PBE0-D3(BJ)//ωB97X-D3(BJ) gives the gas-phase dissociative electron attachment e⁻ + MoMeF3 → MoF3 + CH3⁻ (remark: not checked against measurements) a minimum energy thermochemically required for the reaction at 0 K of 2.33 eV.

B2GP-PLYP-D3(BJ)//ωB97X-D3(BJ) predicts that the gas-phase dissociative electron attachment e⁻ + SbH2(NEtMe) → SbH(NEtMe)⁻ + H (remark: not checked against measurements) has a minimum energy thermochemically required for the reaction at 0 K of 1.47 eV.

r2SCAN-D4//ωB97X-D3(BJ) gives the gas-phase ion-pair formation e⁻ + GaF(OH)2 → Ga(OH)2⁺ + F⁻ + e⁻ (remark: not checked against measurements) a minimum energy thermochemically required for the reaction at 0 K of 9.86 eV.

PBE0-D3(BJ)//ωB97X-D3(BJ) predicts that the gas-phase dissociative electron attachment e⁻ + MoCp2H → MoCpH + Cp⁻ (remark: not checked against measurements; a ground state's spin is unsure) has a minimum energy thermochemically required for the reaction at 0 K of 3.16 eV.

PBE0-D3(BJ)//ωB97X-D3(BJ) predicts that the gas-phase ion-pair formation e⁻ + Mo(NtBu)2Cl → Mo(NtBu)2⁺ + Cl⁻ + e⁻ (remark: not checked against measurements) has a minimum energy thermochemically required for the reaction at 0 K of 7.37 eV.

CCSD(T)//ωB97X-D3(BJ) gives the gas-phase dissociative electron attachment e⁻ + Si(tBu)Cl2 → Si(tBu)Cl + Cl⁻ (remark: not checked against measurements) a minimum energy thermochemically required for the reaction at 0 K of -0.14 eV.

B2GP-PLYP-D3(BJ)//ωB97X-D3(BJ) predicts that the gas-phase dissociative electron attachment e⁻ + H2 → H⁻ + H (parent molecule: hydrogen) (remark: not checked against measurements) has a minimum energy thermochemically required for the reaction at 0 K of 3.83 eV.

B2GP-PLYP-D3(BJ)//ωB97X-D3(BJ) predicts that dissociative attachment (e + CF → C⁻ + F, gas phase) (remark: not checked against measurements) has a minimum energy thermochemically required for the reaction at 0 K of 4.41 eV.

B2GP-PLYP-D3(BJ)//ωB97X-D3(BJ) gives the gas-phase dissociative electron attachment e⁻ + ReS3 → ReS2 + S⁻ (remark: not checked against measurements; spin-contaminated) a minimum energy thermochemically required for the reaction at 0 K of 3.25 eV.

r2SCAN-D4//ωB97X-D3(BJ) predicts that the gas-phase dissociative electron attachment e⁻ + Te(SiMe3)Cl → TeCl⁻ + SiMe3 (remark: not checked against measurements) has a minimum energy thermochemically required for the reaction at 0 K of 0.47 eV.

B2GP-PLYP-D3(BJ)//ωB97X-D3(BJ) gives the gas-phase dissociative ionization e⁻ + NC4H8 → C4H7N⁺ (SMILES C1=NCCC1) + H + 2 e⁻ (parent molecule: the neutral radical of the pyrrolidino ligand) (remark: not checked against measurements) a minimum energy thermochemically required for the reaction at 0 K of 10.34 eV.

ωB97M-V//ωB97X-D3(BJ) gives the gas-phase dissociative ionization e⁻ + GaMe2(OMe) → GaMe(OMe)⁺ + CH3 + 2 e⁻ (remark: not checked against measurements) a minimum energy thermochemically required for the reaction at 0 K of 9.75 eV.

B2GP-PLYP-D3(BJ)//ωB97X-D3(BJ) gives electron-impact ion-pair formation from gas-phase AlCl(NiPr2) yielding AlCl⁻ and rearranged NiPr2⁺ (remark: not checked against measurements) a minimum energy thermochemically required for the reaction at 0 K of 6.86 eV.

r2SCAN-D4//ωB97X-D3(BJ) gives electron-impact cracking of C3H6 gas to CH3CCH2⁺ + H + 2e⁻ (parent molecule: propene) a minimum energy thermochemically required for the reaction at 0 K of 11.84 eV.

CCSD(T)//ωB97X-D3(BJ) gives the gas-phase dissociative electron attachment e⁻ + CClI → CI⁻ + Cl (remark: not checked against measurements) a minimum energy thermochemically required for the reaction at 0 K of 1.63 eV.

B2GP-PLYP-D3(BJ)//ωB97X-D3(BJ) predicts that the gas-phase ion-pair formation e⁻ + InFBr2 → InBr2⁺ + F⁻ + e⁻ (remark: not checked against measurements) has a minimum energy thermochemically required for the reaction at 0 K of 8.83 eV.

CCSD(T)//ωB97X-D3(BJ) predicts that the gas-phase dissociative ionization e⁻ + Si(NMe2)(OMe)2 → Si(OMe)2 + NMe2⁺ + 2 e⁻ (remark: not checked against measurements; a ground state's spin is unsure; the ion is taken intact, though it has a lower isomer) has a minimum energy thermochemically required for the reaction at 0 K of 10.90 eV.

PBE0-D3(BJ)//ωB97X-D3(BJ) gives the gas-phase dissociative ionization e⁻ + FeCp(SiH3)(CO) → FeCp(CO) + SiH3⁺ + 2 e⁻ (remark: not checked against measurements) a minimum energy thermochemically required for the reaction at 0 K of 10.12 eV.

ωB97M-V//ωB97X-D3(BJ) gives the dipolar dissociation (DD) channel e⁻ + AsFCl → Cl⁻ + [AsF]⁺ + e⁻ (gas phase) (remark: not checked against measurements) a minimum energy thermochemically required for the reaction at 0 K of 8.97 eV.

CCSD(T)//ωB97X-D3(BJ) gives the gas-phase dissociative ionization e⁻ + TiCpH2 → TiH2 + Cp⁺ + 2 e⁻ (remark: not checked against measurements) a minimum energy thermochemically required for the reaction at 0 K of 12.83 eV.

ωB97M-V//ωB97X-D3(BJ) predicts that the gas-phase ion-pair formation e⁻ + InMe3(NCMe) → InMe3⁻ + MeCN⁺ + e⁻ (NCMe: acetonitrile) (remark: not checked against measurements) has a minimum energy thermochemically required for the reaction at 0 K of 12.11 eV.

r2SCAN-D4//ωB97X-D3(BJ) predicts that the gas-phase dissociative ionization e⁻ + GeMe3(NCO) → GeMe3 + NCO⁺ + 2 e⁻ (remark: not checked against measurements) has a minimum energy thermochemically required for the reaction at 0 K of 16.10 eV.

CCSD(T)//ωB97X-D3(BJ) predicts that the gas-phase dissociative ionization e⁻ + Zr(NMe2) → Zr + NMe2⁺ + 2 e⁻ (remark: not checked against measurements; a ground state's spin is unsure; an atom's spin-orbit lowering may be too small; the ion is taken intact, though it has a lower isomer) has a minimum energy thermochemically required for the reaction at 0 K of 12.57 eV.

ωB97M-V//ωB97X-D3(BJ) predicts that the gas-phase ion-pair formation e⁻ + AlH2(OiPr) → AlH2⁻ + OiPr⁺ (rearranged) + e⁻ (remark: not checked against measurements) has a minimum energy thermochemically required for the reaction at 0 K of 9.49 eV.